First-principles data

HSE06 gives a neutral missing S atom in a sheet of Mo1 S1 Te1 (under +1% of biaxial strain in its plane, 36-atom cell) (remark: doubtful) an ionization potential (IP) of 4.46 eV.

HSE06@PBE predicts that the Cd1 Pb1 S1 Se1(112̄0) surface (R3m, No. 160) (4.0 Å film) has an ionization potential (IP) of 5.63 eV.

LDA gives a 2D slab of ordered MoS₁.₅Se₀.₅ (P2₁/m, No. 11) (1 layer) (remark: doubtful) an ionization potential (IP) of 5.79 eV.

PBE gives the (11-20) surface of CdHg2SeTe2 (P3m1) (6.9 Å film) an ionization potential (IP) of 5.16 eV.

PBE gives the ordered Sc₀.₅Al₀.₅N(110) surface (P4/mmm, No. 123) (4.3 Å film) an ionization potential (IP) of 3.55 eV.

PBE+D3(BJ) gives the (110) surface of LiGaO2 (P4/mmm) (4.2 Å film) an ionization potential (IP) of 5.88 eV.

r²SCAN+rVV10 predicts that the Pb1 Se5 Sn4(110) surface (I4/mmm, No. 139) (9.0 Å film) has an ionization potential (IP) of 4.11 eV.

vdW-DF gives a sheet of O1-NiO2 (P-3m1) (3 layers) an ionization potential (IP) of 8.29 eV.

PBE gives the ordered Ga₀.₅Al₀.₅N(112̄0) surface (P3m1, No. 156) (6.3 Å film) an ionization potential (IP) of 5.82 eV.

PBE gives the Ag1 Li1 Ta2 Te6(010) surface (C2/m, No. 12) (7.3 Å film) an ionization potential (IP) of 4.52 eV.

PBEsol gives a Ge dopant on an Al site in a sheet of aluminium trichloride (25% Ge) an ionization potential (IP) of 6.29 eV.

r²SCAN+D3(BJ) predicts that the As2 Ga3 P1(100) surface (I4̄m2, No. 119) (7.9 Å film) has an ionization potential (IP) of 5.32 eV.

HSEsol predicts that the Al1 In2 N4 Sc1(010) surface (Cm, No. 8) (5.2 Å film) has an ionization potential (IP) of 5.28 eV.

rev-vdW-DF2 gives a 2D slab of Ga1 In1 Se1 Te1 (Cm, No. 8) (2 layers) (remark: doubtful) an ionization potential (IP) of 5.35 eV.

HSE06 gives the elemental silicon(110) surface (Ia3̄, No. 206) (4.7 Å film, hydrogen-capped) an ionization potential (IP) of 5.51 eV.

LDA gives the Mg1 S1 Se1 Sn1(112̄0) surface (R3m, No. 160) (3.9 Å film) an ionization potential (IP) of 5.40 eV.